r2SCAN run on ZnMgAgF₆ (#15) finished: elastic constant (C46) = -7.8 GPa
r2SCAN+rVV10 run on AuRb₄Br₇ (#12) finished: absorption of a small sphere in water (400 to 700 nm) = 13 μm²/μm³, absorption of a small sphere in water (700 to 1350 nm) = 14 μm²/μm³
r2SCAN run on AuFeSrP (#129) finished: states at the Fermi level = 0.33 per eV per atom
r2SCAN run on SnIn₃Cu (#12) finished: reflectance (450 nm) = 81 %, reflectance (550 nm) = 82 %, reflectance (633 nm) = 83 %, reflectance (650 nm) = 83 %
r2SCAN run on W₃BiTl₂O₁₂ (#166) finished: nearest neighbours (W–O) = 1.90 Å, nearest neighbours (Bi–O) = 2.23 Å, nearest neighbours (Tl–O) = 2.78 Å
r2SCAN+rVV10 run on RbK2AlSb2 (Ibam), 121Sb Mössbauer spectrum finished: isomer shift against InSb (Sb) = 0.89 mm/s, quadrupole coupling (Sb) = 7.07 mm/s, field gradient Vzz (Sb) = -16.1 ×10²¹ V/m², field gradient's asymmetry (Sb) = 0.38
r2SCAN run on double perovskite ReBa₂NaO₆ finished: electrons per atom (filled shells, Ba 5p) = 5.9, band centre from the valence band top (filled shells, Ba 5p) = -10.65 eV, electrons per atom (filled shells, Re 5d) = 3.8, band centre from the valence band top (filled shells, Re 5d) = -4.61 eV, electrons per atom (filled shells, O 2p) = 5.0, band centre from the valence band top (filled shells, O 2p) = -1.88 eV
r2SCAN run on GaZr₄C₂As (#187) finished: field gradient Vzz (As) = -4.81 ×10²¹ V/m², field gradient's asymmetry (As) = 0.00, quadrupole coupling size (As) = 36.2 MHz, highest NQR line (As) = 18.1 MHz
r2SCAN run on Ag2TeSeS2 (Cc) finished: band centre from the valence band top (filled shells, Se 4p) = -2.62 eV, electrons per atom (filled shells, S 3p) = 4.7, band centre from the valence band top (filled shells, S 3p) = -3.13 eV
r2SCAN run on InCa₃ (#194) finished: width of hyperbolic range = 0.00 eV, mean interband ε2 from 800 to 2500 nm = 30
r2SCAN run on Ti2FeCo (P4/mmm) finished: mean interband ε2 from 800 to 2500 nm = 18
r2SCAN run on In₃V₂Nb₄C₃ (#15) finished: field gradient Vzz (V) = 1.57 ×10²¹ V/m², field gradient's asymmetry (V) = 0.34, quadrupole coupling size (V) = 1.98 MHz, highest NQR line (V) = 0.419 MHz
r2SCAN shifted to the HSE06 gap run on Sr4(CN2)N2 (Pnma) finished: refractive index at 589 nm (along a) = 2.44, refractive index at 589 nm (along b) = 2.30, refractive index at 589 nm (along c) = 2.34
r2SCAN+U run on CrZnMg₆O₈ (#123) finished: site moments (Cr) = 3.22 μB
r2SCAN run on In₄Ti₂Y (#139) finished: nearest neighbours (Ti–Ti) = 2.91 Å, nearest neighbours (In–In) = 2.92 Å, nearest neighbours (Y–In) = 3.07 Å
r2SCAN run on Zn₂Cd₂KP₃ (#166) finished: elastic constant (C11) = 124 GPa, elastic constant (C12) = 36.3 GPa, elastic constant (C13) = 22.6 GPa, elastic constant (C33) = 72.2 GPa, elastic constant (C44) = 19.3 GPa, elastic constant (C14) = 4.0 GPa
HSE06 run on Li2VO(P2O7) (P21/c) finished: sizes of the largest moments within atomic spheres (V) = 0.73 μB, sizes of the largest moments within atomic spheres (O) = 0.11 μB
r2SCAN run on ZnSc₃N (#74) finished: reflectance (450 nm) = 45 %, reflectance (550 nm) = 47 %, reflectance (633 nm) = 44 %, reflectance (650 nm) = 44 %
r2SCAN run on Nb₂AmCsO₇ (#26) finished: magnetisation = 0.42 T
r2SCAN+U run on UK₂I₂Cl₄ (#12) finished: electron density of states mass = 16 m_e, effective density of conduction states at 300 K = 1.6e+21 per cm³, distance to the next conduction band of its spin = 0.35 eV, distance to the conduction bottom of the other spin = 0.98 eV, hole mass = 3.2 m_e, hole density of states mass = 1.8 m_e
r2SCAN run on In₃Co₂Ca (#63) finished: site moments (Ca) = -0.03 μB, site moments (Co) = 1.66 μB
r2SCAN run on Mg8AuGa2 (Immm) finished: width of hyperbolic range = 0.00 eV, mean interband ε2 from 800 to 2500 nm = 41
r2SCAN run on ZnRuLa (#14) finished: mean Bader basin volume (La) = 22.7 Å³, mean Bader basin volume (Ru) = 22.9 Å³, mean Bader basin volume (Zn) = 18.1 Å³
r2SCAN run on In₂Sc₅Y (#55) finished: electrons per atom (filled shells, Y 4d) = 2.3, band centre from the Fermi level (filled shells, Y 4d) = -1.36 eV, electrons per atom (filled shells, Sc 3d) = 1.8, band centre from the Fermi level (filled shells, Sc 3d) = -1.02 eV, electrons per atom (filled shells, In 5s) = 1.2, band centre from the Fermi level (filled shells, In 5s) = -5.85 eV